Zn₅SSe₂Te₂(010) surface (#8), 6.1 Å thick layer; PBEsol; ionization potential (IP): 5.5 eV
SnPtS₂Te₂(110) surface (#44), 10.8 Å thick layer; PBEsol; ionization potential (IP): 5.0 eV
Pb₃Sn₂SSe₄(100) surface (#139), 8.5 Å thick layer; optB88-vdW; ionization potential (IP): 4.6 eV
CoTeBr (#12), nanosheet, thickness 1 layer; r²SCAN; ionization potential (IP): 5.6 eV
bismuth selenide bromide, sulfur dopant on a selenium site in a sheet, substitution level 1/12; vdW-DF3-opt1 (remark: doubtful); ionization potential (IP): 6.4 eV
Ge₄SSe₃ (#11), nanosheet, N = 2 layers; sX-LDA; ionization potential (IP): 5.2 eV
BaPo (Fm-3m), (110) surface, 12.5 Å film; r2SCAN+D4+SOC; ionization potential (IP): 3.4 eV
Na₃Ba₃AsSb₂, (101̄0) slab, about 7 Å thick, orientation given in the ordered crystal's axes, with calcium in place of the outermost barium; r²SCAN; ionization potential (IP): 3.7 eV
PtSSe (P-3m1), sheet, 1 layer; LDA (remark: doubtful); ionization potential (IP): 5.8 eV
Nb2O2F3 (C2/c), (001) surface, 10.7 Å film; r2SCAN+rVV10; ionization potential (IP): 4.2 eV
MgZnS₂(010) surface (#62), 3.7 Å thick layer; HSE06 (remark: doubtful: the cells may differ in a second way, such as a distortion that only some of them made, so their differences needn't come from the stated change); ionization potential (IP): 7.2 eV
PdTeO3 (P21/m), sheet, 2 layers; rVV10; ionization potential (IP): 4.7 eV